- a-InGaZnO4 (cooling rate 270 K/ps), O atom (bonded to 2 In and 2 Zn; 4.00 Å from the defect) at an O vacancy holding one H (charge -1; as H on metal; the missing O was bonded to 2 In, 1 Ga and 1 Zn; nearest metals In at 1.9 Å, Ga at 1.9 Å, Zn at 2.0 Å, In at 2.7 Å and Ga at 3.6 Å): DFT-r2SCAN (remark: not checked against measurements; a learned potential made the glass; it may ionize in a larger cell; metals trap two of the electrons, and in HSE06 such forms are almost never as stable as charge +1; without the cell's charged background, about 0.2 eV higher per unit of positive charge; with the core hole its sign may differ) initial-state O 1s core-level binding energy shift relative to the O average in the defect-free film -0.24 eV, initial-state O 1s core-level binding energy shift relative to the same atom in the defect-free structure -0.06 eV